Calculated properties

CCF3 adsorbed on Rh(100); rev-vdW-DF2 (remark: this method missed its lab check); formation energy w.r.t. CH4(g) + HF(g) + H2(g): 2.67 eV
(10-10) α-quartz SiO2 bearing 7.6 vicinal OH groups per nm², etch step (*O)2SiF2 + Cl2(g) → (*O)SiClF2 + *OCl (Cl2 breaking the Si-O back bond; once the site has reacted with 1 HF), computational cell spanning 1.31 nm² in the surface plane; transition-state theory on r²SCAN+rVV10 (remark: this method missed its lab check on barriers; a lower path may exist); log₁₀ of the barrier-crossing rate (s⁻¹ per free site) from the gas phase at 25 °C and 1 Torr: -44.1; log₁₀ of the barrier-crossing rate (s⁻¹ per free site) from the gas phase at 250 °C and 1 Torr: -24.3; log₁₀ of the barrier-crossing rate (s⁻¹ per free site) from the gas phase at 600 °C and 1 Torr: -13.6; base-10 logarithm of the first-order rate constant in s⁻¹ for reaction of the adsorbed reactant at 25 °C: -39.9; base-10 logarithm of the first-order rate constant in s⁻¹ for reaction of the adsorbed reactant at 250 °C: -17.7; base-10 logarithm of the first-order rate constant in s⁻¹ for reaction of the adsorbed reactant at 600 °C: -5.9
AlI3 adspecies on the Al termination of NiAl(100); r²SCAN+rVV10//rev-vdW-DF2 (remark: the same calculation in rev-vdW-DF2 missed its lab check on binding energies; some starts fell apart, so it may be short-lived); harmonic-oscillator adsorption free energy at 10 Pa, 200 °C: -1.90 eV; harmonic-oscillator adsorption free energy at 10 Pa, 300 °C: -1.65 eV; harmonic-oscillator adsorption free energy at 10 Pa, 400 °C: -1.39 eV
(111) facet of SrF2, reaction Sr(en)* + 2 F* → Sr vacancy + SrF2(en)(g) (en = ethylenediamine) at a top Sr atom (originally bonded to 7 F), simulation cell with a 1.29 nm² cross-section parallel to the surface; r²SCAN+rVV10 (remark: not checked against measurements); desorption energy of the etching product: 6.27 eV
c-BN, (C_{N} + V_{B}) complex, q = 0, S = 1, approx. C3v; DFT-HSE06 (remark: such values missed their lab check; not corrected for spin contamination); axial ZFS D_SS from the spin-spin interaction alone: 4836 MHz; magnitude of the spin-spin contribution to the fine-structure parameter E: 0.00 MHz
gaseous α-terpinene, name: 1-isopropyl-4-methyl-1,3-cyclohexadiene; G0W0@ωB97X-D3(BJ)//ωB97X-D3(BJ); vertical ionization energy from occupied level 13 (counted from the HOMO, degenerate levels as one): 15.0 eV; vertical ionization energy from occupied level 14 (counted from the HOMO, degenerate levels as one): 15.1 eV; vertical ionization energy from occupied level 15 (counted from the HOMO, degenerate levels as one): 15.5 eV; vertical ionization energy from occupied level 16 (counted from the HOMO, degenerate levels as one): 16.1 eV; vertical ionization energy from occupied level 17 (counted from the HOMO, degenerate levels as one): 16.3 eV; vertical ionization energy from occupied level 18 (counted from the HOMO, degenerate levels as one): 18.1 eV
rutile GeO2, (Si_{Ge} + V_{O}) complex, charge +1, spin 1/2, about C2v symmetry, nucleus: O with 3 Ge at 1.88 to 1.90 Å, 1.9 Å from the atom with the most spin, mean of 4 alike; DFT-HSE06 (remark: this charge is never the stable one); isotropic hyperfine interaction with the oxygen-17 nucleus: -47.9 MHz; ¹⁷O dipolar hyperfine coupling T (A∥ = a_iso + 2T): -5.21 MHz; ¹⁷O C_Q: 8.03 MHz; η_Q: 0.22; net unpaired spin inside the atomic Voronoi polyhedron: 0.040 electrons; N_s↑ − N_s↓ in the atom's PAW sphere: 0.005 electrons
a-InGaO (In:Ga = 2:1), O atom (bonded to 2 In and 1 Ga; 2.78 Å from the defect) at an O vacancy holding one H (charge -1; as H on metal; the missing O was bonded to 1 In and 2 Ga; nearest metals Ga at 1.8 Å, Ga at 2.0 Å, In at 2.4 Å, Ga at 2.8 Å and In at 3.1 Å); LAK on r²SCAN geometries (remark: such values missed their lab check; a learned potential made the glass; it may ionize in a larger cell; metals trap two of the electrons, and in HSE06 such forms are almost never as stable as charge +1); oxygen-17 quadrupolar coupling C_Q: 5.00 MHz
a-InGaO (In:Ga = 1:5), O atom (bonded to 1 In and 2 Ga at 1.84 to 2.18 Å), pristine, quenched model 3; HSE06 on r²SCAN geometries (remark: such values missed their lab check; a learned potential made the glass); oxygen-17 quadrupolar coupling C_Q: -5.71 MHz
F-43m GaAs host with titanium incorporated at 3.12% of the gallium lattice positions (6.9×10²⁰ cm⁻³), periodic doping, neutral charge state, lattice vectors held at pristine r2SCAN values, -42m symmetry at the dopant, SOC off; DFT-r2SCAN (remark: not checked against measurements; another form is close in energy, and other methods may prefer it); shift of the valence band maximum on doping, referenced to the host atomic cores: -0.102 eV; valence-band-edge spectral weight after doping: 92 %; Ti-projected weight of the valence-band edge: 4.6 %; minority-spin VBM minus majority-spin VBM: 0.018 eV; shift of the conduction band minimum on doping, referenced to the host atomic cores: 0.057 eV; spectral weight retained by the conduction band edge: 91 %
NbC (Fm-3m), K migration by the vacancy mechanism, on Nb's site, paired with a vacancy of Nb; RPBE on r²SCAN geometries (remark: not checked against measurements; the ideal crystal is unstable in this method; may not be converged with the cell's size; the host rearranges differently round the pair and the lone vacancy); binding energy of the solute–vacancy pair (positive values mean binding): 0.92 eV
amorphous 3:2:1 indium-gallium-zinc oxide, O atom (of a hydroxyl; neighbours In at 2.26 Å (which has 6 O), In at 2.28 Å (7 O), In at 2.39 Å (6 O), In at 2.54 Å (6 O); H at 0.981 Å; 0.98 Å from the defect) at interstitial H (charge +1; as a hydroxyl; nearest metals In at 2.6 Å, In at 2.7 Å, In at 2.7 Å, Ga at 2.8 Å and In at 3.0 Å); HSE06 ΔSCF on r²SCAN geometries (remark: a learned potential made the glass; without the cell's charged background, about 0.2 eV higher per unit of positive charge); O 1s core-level binding energy shift relative to the O average in the defect-free film: 1.20 eV